Computed values

Ga<sub>4</sub>Al<sub>3</sub>P<sub>2</sub>As<sub>5</sub> [#160] / HSE06 (remark: doubtful: it includes the strain energy of another functional's geometry) / E<sub>form</sub>: -0.6 eV/atom
LuCuSSe [#12] / PBEsol / E<sub>form</sub>: -1.3 eV/atom
Fe<sub>2</sub>NiPb [#123] / MS1 / magnetization M: 1.3 Bohr magnetons per atom
RuPtAl<sub>2</sub> [#42] / PBEsol / V/N: 14 Å^3/atom
LiLa<sub>2</sub>O<sub>3</sub>H [#71] / HSE06+BSE (remark: doubtful) / binding energy E<sub>b</sub> of the lowest-energy direct exciton: 0.409 eV / 589 nm refractive index with excitonic contributions included: 2.256
Cr<sub>3</sub>B<sub>4</sub> [#71], uniaxial strain ε = -2.4% along [001] / PET-MAD-S 1.6 (machine-learned potential) / strain-induced change in total energy: 7.839 meV per atom / uniaxial normal stress (compression negative): -13.61 GPa
CsNpAgS3 [Cmcm] / LDA / magnetization M: 0.5 Bohr magnetons per atom
GaAl4N2P3 [I-4m2] / r²SCAN / median photon energy of the optical transitions: 5.610 eV
SrPbSn2O6 [I-42m], +3% biaxial strain in the (100) plane, other dimensions held / PBEsol / electron band mass: 0.46 m0
strontium tungstate [#141], in the unit cell of BaWO<sub>4</sub> / DD-r²SCANH / theoretical min. direct gap: 8.065 eV
ScPtCuGa [F-43m] / OFR2 / DOS near E<sub>F</sub> (about ±0.2 eV): 0.462 states/eV per atom / average v<sub>F</sub>: 5.795 10⁵ m/s
RhPdAs [#189], uniaxial strain ε = +2% along [0001] / PET-OMAD-S (machine-learned potential) / strain-induced change in total energy: 1.624 meV per atom / uniaxial normal stress (compression negative): 1.643 GPa
Sn<sub>3</sub>S<sub>2</sub>Te<sub>4</sub> [#156], uniaxial strain ε = +1.5% along [11-20] / rev-vdW-DF2 / DOS near E<sub>F</sub> (about ±0.2 eV): 0.424 states/eV per atom / uniaxial normal stress (compression negative): 0.537 GPa
palladium diselenide [#14], -3% (010) biaxial strain / rVV10 / strain-induced change in total energy: 13.63 meV per atom / direction-averaged in-plane stress σ<sub>ip</sub> (positive for tension): -3.269 GPa
1T-silicon ditelluride, uniaxial strain ε = -1.5% along [11-20] / r²SCAN+D3(BJ) / DOS near E<sub>F</sub> (about ±0.2 eV): 0.389 states/eV per atom / average v<sub>F</sub>: 5.250 10⁵ m/s / strain-induced change in total energy: 0.933 meV per atom / uniaxial normal stress (compression negative): -0.806 GPa
CdGe2O5 [P-1] / r²SCAN+rVV10 / electron band mass: 0.26 m0
PdHgF<sub>6</sub> [#148] / PBEsol / stiffness matrix element C33: 55.59 GPa / stiffness matrix element C44: 22.21 GPa / Poisson's ratio (Voigt–Reuss–Hill average): 0.327 / longitudinal sound speed in the polycrystalline material: 2.707 km s⁻¹ / transverse wave speed c<sub>T</sub> in a polycrystalline solid: 1.373 km s⁻¹ / elastic-constant Debye temperature T<sub>D</sub>: 190.5 K
ZrCo2Al [Pm-3m] / r²SCAN (remark: doubtful) / transverse wave speed c<sub>T</sub> in a polycrystalline solid: 3.373 km s⁻¹ / elastic-constant Debye temperature T<sub>D</sub>: 464.0 K
Be<sub>2</sub>Zn<sub>5</sub>S<sub>7</sub> [#160] / PBEsol / Hill shear modulus: 38.73 GPa / Hill Young's modulus E<sub>H</sub>: 100.5 GPa / stiffness matrix element C11: 132.9 GPa / stiffness matrix element C12: 58.97 GPa / stiffness matrix element C13: 47.61 GPa
LaGaWO<sub>6</sub> [#149] / r²SCAN / electron band mass: 0.91 m0
Mn2IrRh2PtAl2 [P-4m2], P-4m2 order with 100% unlike pairs / PBEsol / DOS near E<sub>F</sub> (about ±0.4 eV): 0.399 states/eV per atom / spin polarization P close to the Fermi level: 44.85 % / largest on-site spin moment: 3.598 Bohr magnetons
ordered Sr<sub>2</sub>Ir<sub>2</sub>GaSn<sub>0.5</sub>Ge<sub>0.5</sub> [#107] / optB88-vdW (remark: doubtful: it includes the strain energy of another functional's geometry) / E<sub>form</sub>: -0.6 eV/atom
ordered Mo<sub>0.5</sub>W<sub>0.5</sub>O<sub>3</sub> [#99], uniaxial strain ε = -2.4% along [110] / SevenNet-l3i5 (machine-learned potential) / V/N: 14 Å^3/atom
ZrAgGe [#129] / MS2 / V/N: 18 Å^3/atom
InB<sub>3</sub>NP<sub>3</sub> [#6] / HSE12 / theoretical band gap: 0.0 eV
Sc3CuO [P4/mbm] / LDA / theoretical band gap: 0.0 eV
MgIn<sub>2</sub>Se<sub>2</sub>Te<sub>2</sub> [#5], -2.4% (001) biaxial strain / OFR2 / electron band mass: 0.17 m0
Cs3AsS4 [I-43m] / r²SCAN+D3(BJ)-ATM / hole conductivity effective mass (directional harmonic mean): 2.605 m0
tetragonal CHN, at 3 GPa / HSE06+D3 / volumetric change: -22.18 %
PbHg<sub>4</sub>Te<sub>5</sub> [#119] / PET-OMat-S (machine-learned potential) / E<sub>form</sub>: -0.2 eV/atom
L12 ZrIr<sub>3</sub>, at 2 GPa / BEEF-vdW / K<sub>0</sub>: 267 GPa
C<sub>6</sub>H<sub>4</sub>Br<sub>2</sub>O<sub>2</sub>Se [#7], at 2 GPa / r²SCAN+D3(BJ) (remark: without LO-TO splitting) / maximum zone-center phonon frequency (no LO-TO splitting): 3168 1/cm